Simulation summary

r2SCAN predicts that trigonal CaGaIrO₆ (space group P-31c) has a computed band gap with spin-orbit coupling of 0.00 eV.
r2SCAN predicts that monoclinic Ag₃Au₂In (space group C2/c) has a computed band gap with spin-orbit coupling of 0.00 eV.
r2SCAN gives BaAu5Si2 (space group Pnma) a computed band gap with spin-orbit coupling of 0.00 eV.
r2SCAN gives orthorhombic WPd₆Pt (space group Amm2) a computed band gap with spin-orbit coupling of 0.00 eV.
r2SCAN predicts that tetragonal BaNiCuSb₂ (space group I-4m2) has a computed band gap with spin-orbit coupling of 0.00 eV.
r2SCAN predicts that hexagonal LaIrPt (space group P-6m2) has a computed band gap with spin-orbit coupling of 0.00 eV.
r2SCAN gives orthorhombic In₃Sn₂ (space group Immm) a computed band gap with spin-orbit coupling of 0.00 eV.
r2SCAN predicts that orthorhombic Sc₂Ir₃Si₄ (space group Cmce) has a computed band gap with spin-orbit coupling of 0.00 eV.
r2SCAN gives tetragonal Mg₅RhAu (space group P4/mmm) a computed band gap with spin-orbit coupling of 0.00 eV.
r2SCAN+rVV10 gives orthorhombic LiPaTiSe₄ (space group Imma) a computed band gap with spin-orbit coupling of 0.00 eV.
r2SCAN predicts that rhombohedral Cs₂Cu₂PuO₆ (space group R-3m) has a computed band gap with spin-orbit coupling of 0.00 eV.
HSE06 predicts that orthorhombic Hf₆IrN₄ (space group Cmcm) has a computed band gap with spin-orbit coupling of 0.00 eV.